{"compound": "H interstitial near the GeO2–Ge(001) interface", "system": "interface 1, 6.3 Å deep in Ge, 2 bonded Ge neighbours when charged +1, 1 when charged -1", "method": "HISS", "remark": "one site in one model; its depth differs with its charge; the same calculation in HSE06 missed its lab check", "thermodynamic transition level ε(+1/-1) relative to the Ge valence band maximum [eV]": 0.56}